First-principles data

Al1 As2 In2 Sb1 in Imm2, No. 44; GGA-PBEsol (remark: without LO-TO splitting); highest optical phonon frequency at Γ 326 cm⁻¹
Cd3ZnSe4 in Amm2, +2.4% shear strain between [010] and [100]; Stillinger-Weber (force field); energy relative to the unstrained structure 1.211 meV atom⁻¹; τ 0.612 GPa